Task: estimate the r2SCAN meta-GGA result for a Te$_{\mathrm{Se}}$ center in silver copper selenide AgCu$_8$Se$_6$ in R-3, rhombohedral (site fraction 1/12) (remark: doubtful: the cells may differ in a second way, such as a distortion that only some of them made, so their differences needn't come from the stated change).
Answer: length of lattice vector a 6.822 Å, cell parameter along the c axis 21.08 Å, average bond length at the dopant site (6 nearest neighbors) 2.725 Å and relative change in mean atomic volume 2.269 %

Task: estimate the r²SCAN+rVV10 result for a Cd$_{\mathrm{Ga}}$ center in scandium zinc gallium oxide ScZnGaO$_4$ in Imma, orthorhombic (site fraction 1/4).
Answer: ΔE$_{sub}$ 3.99 eV

Task: estimate the HSE06 hybrid DFT result for AlBNP in P3m1, trigonal.
Answer: calculated largest energy gap near the Fermi level 2.120 eV and calculated energy separation between the highest filled and lowest empty states 2.120 eV

Task: estimate the DFT-LDA result for the (0001) surface of BiF3 in P-3c1 (3.6 Å film).
Answer: ionisation energy 8.66 eV

Task: estimate the optB88-vdW result for Al substituting for In (next to 4 Po) in AgIn2Po3At in P1 (1 in 8) (remark: doubtful: it includes the strain energy of another functional's geometry).
Answer: ΔE$_{sub}$ -0.27 eV

Task: estimate the DFT (PBEsol) result for NiCuSn6 in R-3.
Answer: cell volume per atom 22.5 Å^3/atom

Q: What does DFT (PBEsol) give for the (0001) face of V$_2$WMo$_2$ intermetallic in R-3m, rhombohedral (slab thickness = 13.3 Å)?
A: The surface energy γ is 3.40 J m-2.

Q: What does AM05 give for the (110) face of barium vanadium sulfide BaVS$_3$ in Cmc2$_1$, orthorhombic (slab thickness = 23.0 Å)?
A: The total magnetic moment per atom is 0.09 Bohr magnetons per atom.

Q: What does MS0 give for dolomite-type CaB$_2$SnO$_6$?
A: The calculated largest energy gap near the Fermi level is 4.698 eV and the calculated energy separation between the highest filled and lowest empty states is 4.698 eV.

Task: estimate the DFT (PBEsol) result for an Au$_{\mathrm{Fe}}$ center in rhombohedral BiFeO$_3$ (site fraction 1/8).
Answer: ΔE$_{sub}$ 3.99 eV

Q: What does HISS give for NbRh$_2$Al$_3$ intermetallic in P4/mmm, tetragonal?
A: The near-Fermi-level density of states (DOS, window half-width ≈ 0.4 eV) is 0.256 states/eV per atom.

Q: What does MACE-MPA-0 (machine-learned potential) give for a S$_{\mathrm{i}}^{0}$ center in ordered CdS$_{0.25}$Se$_{0.75}$ in Amm2, orthorhombic (pure-element reservoirs, 32-atom supercell)?
A: The E$_f$ is 1.18 eV.

Q: What does r2SCAN meta-GGA give for Ti2IrO5 in C2/m?
A: The shortest interatomic distance is 1.837 Å.

Task: estimate the rSCAN result for an Al$_{\mathrm{Si}}$ center in Sr$_2$AgGeSi$_2$ in Fmmm, orthorhombic (site fraction 1/8) (remark: doubtful: it includes the strain energy of another functional's geometry).
Answer: ΔE$_{sub}$ 0.38 eV

Q: What does r2SCAN meta-GGA give for Ga5Al2Sb7 in P1?
A: The length of lattice vector a is 6.146 Å, the unit-cell parameter b is 7.527 Å and the cell parameter along the c axis is 9.712 Å.

Task: estimate the PET-OMat-S (machine-learned potential) result for Hf substituting for Ti (8-fold site) in Ti3Co5 in Cmmm (1 in 12).
Answer: ΔE$_{sub}$ 0.42 eV

Q: What does HSE06 hybrid DFT give for a Mg$_{\mathrm{Zn}}^{0}$ center (14-fold site) in Mg$_5$CuZn$_4$ intermetallic in P4/mmm, tetragonal (pure-element reservoirs, 40-atom supercell) (remark: doubtful: it includes the strain energy of another functional's geometry)?
A: The E$_f$ is 0.36 eV.

Q: What does DFT-LDA give for Ta$_7$Nb$_7$V$_7$C$_{12}$P$_2$ in R3, rhombohedral (long dopant–dopant distance)?
A: The near-Fermi-level density of states (DOS, window half-width ≈ 0.4 eV) is 0.509 states/eV per atom.

Q: What does r²SCAN+D3(BJ) give for a neutral Te vacancy in TeSe2 in C2 (24-atom cell)?
A: The mean radial displacement of the defect's first coordination shell (positive outward) is -0.262 Å and the largest atomic shift in the host crystal is 0.283 Å.

Task: estimate the r²SCAN+rVV10 result for the (10-10) face of Ni$_2$AuCuSn$_4$ intermetallic in P-3m1, trigonal (slab thickness = 7.0 Å).
Answer: near-Fermi-level density of states (DOS, window half-width ≈ 0.2 eV) 0.564 states/eV per atom

Q: What does vdW-DF-cx give for ScHfIrCu intermetallic in F-43m, cubic (remark: doubtful: it includes the strain energy of another functional's geometry)?
A: The ΔE$_f$ is -0.65 eV/atom.

Q: What does SOGGA give for LuSc3Ge4 in Cm?
A: The cell volume per atom is 18.9 Å^3/atom.

Q: What does DFT (PBEsol) give for an As$_{\mathrm{Ru}}$ center in calcium ruthenium oxide Ca$_2$Ru$_2$O$_7$ in I4$_1$/amd, tetragonal (site fraction 1/8)?
A: The near-Fermi-level density of states (DOS, window half-width ≈ 0.4 eV) is 0.633 states/eV per atom.

Q: What does r2SCAN meta-GGA give for a Vac$_{\mathrm{Ta}}^{0}$ center (site 1 of 2) in ordered Ta$_{0.6}$Nb$_{0.4}$C in Immm, orthorhombic (50-atom supercell)?
A: The mean radial displacement of the defect's first coordination shell (positive outward) is 0.051 Å and the largest atomic shift in the host crystal is 0.099 Å.

Q: What does r2SCAN meta-GGA give for the zirconium niobium carbide Zr$_5$NbC$_6$ in C2/m, monoclinic?
A: The ΔE$_f$ is -1.02 eV/atom.

Q: What does DFT (PBEsol) give for CsSrTeF in P4/nmm, tetragonal?
A: The conduction-band effective mass is 1.47 mₑ.

Task: estimate the DFT-LDA result for Sc$_2$VAsO$_8$ in I-4m2, tetragonal.
Answer: threshold energy for strong absorption (10 per micrometer) 3.710 eV, spectral reflectance at 589 nm 16.45 %, index of refraction at 589 nm 2.364, extinction coefficient κ (λ = 589 nm) 0.000, index of refraction at 193 nm 2.530 and extinction coefficient κ (λ = 193 nm) 1.631

Task: estimate the r2SCAN meta-GGA result for IrSn$_2$ intermetallic in Fm-3m, cubic.
Answer: near-Fermi-level density of states (DOS, window half-width ≈ 0.4 eV) 0.410 states/eV per atom

Task: estimate the HSE06 hybrid DFT result for a Sb$_{\mathrm{Sc}}$ center (site 1 of 3) in scandium indium bismuth oxide Sc$_4$InBiO in P2$_1$/m, monoclinic (site fraction 1/16).
Answer: near-Fermi-level density of states (DOS, window half-width ≈ 0.4 eV) 0.587 states/eV per atom

Task: estimate the DFT (PBEsol) result for Pb$_2$CdSeTe$_2$(110) surface in C2/m, monoclinic (slab thickness = 8.3 Å).
Answer: surface energy γ 0.25 J m-2

Q: What does r2SCAN meta-GGA give for a Bi$_{\mathrm{P}}$ center in enargite-type Cu$_3$PSe$_4$ (site fraction 1/4)?
A: The length of lattice vector a is 7.779 Å, the unit-cell parameter b is 6.747 Å, the cell parameter along the c axis is 6.446 Å, the average bond length at the dopant site (4 nearest neighbors) is 2.686 Å and the relative change in mean atomic volume is 3.668 %.

Task: estimate the WC result for the (10-10) surface of YNiIn in P-62m (6.4 Å film) (remark: doubtful).
Answer: near-Fermi-level density of states (DOS, window half-width ≈ 0.2 eV) 1.001 states/eV per atom